r2SCAN+rVV10 predicts that Cs2AcBiSe4 in P2/m has a first-neighbor distance r(Bi–Se) of 2.99 Å, a first-neighbor distance r(Ac–Se) of 3.10 Å and a first-neighbor distance r(Cs–Se) of 3.56 Å.